DFT results

- RbCuSbCl5 (#15): r2SCAN+rVV10 heat of formation -1.25 eV per atom
- Ra2CuO2Cl (#166): r2SCAN+rVV10 heat of formation -2.26 eV per atom
- Zr3Co6Ge2 (Im-3m): r2SCAN heat of formation -0.38 eV per atom
- CuNi2Mn3(PO4)6 (P1): r2SCAN+U heat of formation -2.05 eV per atom
- RaS (Fm-3m): r2SCAN+rVV10 heat of formation -2.29 eV per atom
- Fe3Ni12Zn (#123): r2SCAN heat of formation -0.13 eV per atom
- LaPdPtSi2 (#129): r2SCAN heat of formation -1.10 eV per atom
- Li2GeSeS2 (#36): r2SCAN heat of formation -0.99 eV per atom
- BaMgPdAu (#160): r2SCAN heat of formation -0.67 eV per atom
- Sr3Pt4As4 (#47): r2SCAN heat of formation -1.01 eV per atom
- C4H12N14O2 (#14): r2SCAN+rVV10 heat of formation -0.13 eV per atom
- MgCoMnF6 (P-31c): r2SCAN+U heat of formation -3.04 eV per atom
- ZrMoAl (#38): r2SCAN heat of formation -0.37 eV per atom
- CdZnCo2F8 (#65): r2SCAN+U heat of formation -2.44 eV per atom
- Li4GaSbO6 (C2): r2SCAN heat of formation -2.09 eV per atom
- TlPu2F7 (#65): r2SCAN heat of formation -3.62 eV per atom
- Ag9GaAl2 (#123): r2SCAN heat of formation 0.00 eV per atom
- Sr2CeRhO6 (#14): r2SCAN heat of formation -2.64 eV per atom
- Tl5Br4Cl (#71): r2SCAN+rVV10 heat of formation -0.97 eV per atom
- Ni2RhSe4 (P-1): r2SCAN heat of formation -0.40 eV per atom
- Ba3Ga3N5 (#15): r2SCAN heat of formation -0.70 eV per atom
- YMg2Au4In (R-3m): r2SCAN heat of formation -0.61 eV per atom
- Ba3CuSi2 (#62): r2SCAN heat of formation -0.31 eV per atom
- Rb2CeO3 (#12): r2SCAN heat of formation -2.56 eV per atom